Within ωB97M-V/SMD//B3LYP-D4, HF-assisted hydrolysis of the Si–Ge bond in the SiGe cluster model Si(GeH₃)(OH)₂-GeH₃ in aqueous solution (3 extra explicit H2O, [etchant] = 1 M, direct route, no adduct) (remark: this method missed its lab check) is found to have a Gibbs energy of the reactant complex relative to the separated reactants (25 °C) of 22.4 kJ/mol, a Gibbs energy of the first transition state relative to the separated reactants (Si-O forms, Si-Ge breaks and H transfer, 25 °C) of 85.8 kJ/mol, a Gibbs energy of the intermediate relative to the separated reactants (with the bond broken and a new group on the center, 25 °C) of 71.1 kJ/mol and a Gibbs energy of the product complex relative to the separated reactants (25 °C) of -71.3 kJ/mol.
the first intermediate in the aqueous cleavage of the Ge-Ge bond of Ge(GeH3)(OH)2-GeH3 (a cluster model of germanium) by H3PO4 (3 further explicit waters, etchant at 1 mol/L, associative path; at this point: adduct) was studied in B3LYP-D4/C-PCM, where its Ge-Ge distance (bond to the leaving group) equals 2.492 Å.
An O atom (bonded to 3 In, 1 Ga and 1 Zn; to 3 In and 1 Ga without the defect; 3.95 Å from the defect) at interstitial H (charge -1; as H on metal; nearest metals In at 1.9 Å, In at 2.0 Å, Zn at 3.3 Å, Zn at 3.3 Å and Ga at 3.3 Å) in a-InGaZnO₄ was studied in HSE06 on r²SCAN geometries (remark: such values missed their lab check; a learned potential made the glass; usually not the lowest form at this charge), where its quadrupole coupling C_Q of ¹⁷O equals -3.38 MHz.
the surface reaction SiCl₂N(C(CH₃)(NCH(CH₃)₂))(CH(CH₃)₂)(ads) → iPr-amd(ads) + SiCl₂(ads) on NiSi₂(111) with Si termination (iPr-amd: N,N'-diisopropylacetamidinate) was studied in harmonic transition-state theory on r²SCAN+rVV10//rev-vdW-DF2 (remark: the same calculation in rev-vdW-DF2 missed its lab check on barriers), where its log10 of the forward rate constant in s⁻¹ (200 °C) equals 2.5, its log10 of the forward rate constant in s⁻¹ (300 °C) equals 4.3, its log10 of the forward rate constant in s⁻¹ (400 °C) equals 5.6 and its log10 of the backward rate constant in s⁻¹ (300 °C, per site at unit coverages) equals 3.5.
Within HSE06 ΔSCF on r²SCAN+rVV10 geometries, a surface O atom (bonded to 3 Al; accepting an H bond from O; 2.9 Å below the adsorbate-free surface's top heavy atom) beside intact adsorbed InMe3 on OH-terminated amorphous Al₂O₃ (7.2 OH nm⁻²) (at a coverage of 0.90/nm²) (remark: its lab check passed, but had no case like this; one small patch, and a learned potential made the glass; the surface is metastable, as it has a lower form; at best metastable, as a reacted form is lower; a bond of the surface opens) is found to have a core-level O 1s binding energy (from the vacuum level of the adsorbate-free surface, calibrated to one measured line) of 535.99 eV and a core-level O 1s binding-energy shift (relative to the substrate's own line) of 0.00 eV.
AlNi (Pm3̄m, no. 221) was studied in RPBE on rescaled r²SCAN geometries (remark: not checked against measurements), where its bulk ballistic conductance per area at 300 K (along [001]) equals 0.966 ×10¹⁵ S/m².
Within HISS, Al on Ga's site with added H near the interface of amorphous HfO2 on amorphous InGaZnO4 (1.0 Å into the amorphous InGaZnO4 from interface 1) (remark: one site in one model; not checked against measurements) is found to have a binding energy (positive if bound) relative to a free H atom (Fermi level at the VBM of amorphous InGaZnO4) of 6.82 eV, a binding energy (positive if bound) relative to a free H atom (Fermi level at mid-gap of amorphous InGaZnO4) of 5.05 eV and a binding energy (positive if bound) relative to a free H atom (Fermi level at the CBM of amorphous InGaZnO4) of 3.27 eV.
the reaction H2O* + O* → 2 OH* on Si-terminated CoSi2(111) was studied in rev-vdW-DF2 (remark: not checked against measurements), where its reaction energy (each species adsorbed separately) equals -0.93 eV.
the reaction acac* + CH3OH* → Hacac* + CH3O* on Mo(321) (Hacac: acetylacetone (enol), acac: acetylacetonate) was studied in harmonic transition-state theory on r²SCAN+rVV10//rev-vdW-DF2 (remark: the same calculation in rev-vdW-DF2 missed its lab check on barriers), where its log10 of the forward rate constant in s⁻¹ (200 °C, per site at unit coverages) equals 8.3, its log10 of the forward rate constant in s⁻¹ (300 °C, per site at unit coverages) equals 9.0, its log10 of the forward rate constant in s⁻¹ (400 °C, per site at unit coverages) equals 9.5 and its log10 of the backward rate constant in s⁻¹ (300 °C, per site at unit coverages) equals 4.6.
F on O's site next to Mg on Si's site in alpha-quartz SiO2 (P3221) (charge 0, spin 1/2, about C1 symmetry, nucleus: O with 2 Si at 1.60 to 1.62 Å, 2.56 Å from the atom with the most spin) was studied in r²SCAN on HSE06 geometries (remark: HSE06, which gave the structure, may spread the hole too far), where its quadrupole coupling eQVzz/h of ¹⁷O equals -4.69 MHz and its net spin on the atom (in its Voronoi cell) equals 0.043 electrons.
gaseous ZnF(acac) (name: (acetylacetonato)fluorozinc) was studied in ωB97M-V without VV10//ωB97X-D3(BJ) (remark: not checked against measurements), where its mean static electronic polarizability equals 13.6 Å³.
the gas-phase dissociative ionization e⁻ + ZnEtCl → ZnEt⁺ + Cl + 2 e⁻ was studied in B2GP-PLYP-D3(BJ)//ωB97X-D3(BJ) (remark: not checked against measurements), where its thermochemical threshold energy at 0 K equals 11.50 eV.